1. S-doped AlN (P63mc, 1.39% of N sites substituted, 6.7×10²⁰ cm⁻³), periodic array of neutral dopants, at the undoped r2SCAN lattice, site symmetry m: DFT-r2SCAN (remark: not checked against measurements) mean bond distance between the sulfur atom and its first neighbours 2.243 Å, smallest first-neighbour distance around sulfur 2.209 Å, longest S nearest-neighbor bond length 2.304 Å, off-site displacement of the sulfur atom 0.10 Å, net magnetisation per impurity atom 1 μ_B, average nearest-neighbor distance of the replaced atom in the undoped crystal 1.891 Å
2. heavily sulfur-doped InN (P63mc, 6.25% of the nitrogen replaced, 2.0×10²¹ dopant atoms/cm³), regular array of uncharged dopant atoms, r2SCAN-optimized cell of the undoped host, site point group 3m: DFT-r2SCAN (remark: not checked against measurements) mean bond distance between the sulfur atom and its first neighbours 2.451 Å, smallest first-neighbour distance around sulfur 2.435 Å, longest S nearest-neighbor bond length 2.500 Å, off-site displacement of the sulfur atom 0.11 Å, average nearest-neighbor distance of the replaced atom in the undoped crystal 2.163 Å
3. F-43m phase of AlSb with S-for-Sb substitution at 6.25% of the Sb positions (doping level 1.1×10²¹ cm⁻³), ordered array of neutral impurities with -43m local symmetry, at the pure host's r2SCAN+rVV10 lattice parameters: DFT-r2SCAN (remark: not checked against measurements) mean bond distance between the sulfur atom and its first neighbours 2.512 Å, off-site displacement of the sulfur atom 0.00 Å, average nearest-neighbor distance of the replaced atom in the undoped crystal 2.667 Å